Simulation summary

According to DD-PBE0 on HSE06 geometries, the O_C-Mg_Si associate in 4H-SiC (4H, charge state +1, S = 1/2, hexagonal C and quasi-cubic Si sites, approximately C1 symmetry) has a total spin population on the C atoms of 0.90 electrons, a total spin population on the Mg atoms of 0.05 electrons, a total spin population on the O atoms of 0.00 electrons and a total spin population on the Si atoms of 0.04 electrons.